DFT (LDA) gives Al1 Co1 Ru1 (space group I4mm) a net magnetic moment of 0.6 μB/atom. DFT (r2SCAN) gives Cd1 Ga4 P4 Se1 (space group Cm) a mean electron effective mass of 0.14 m_e.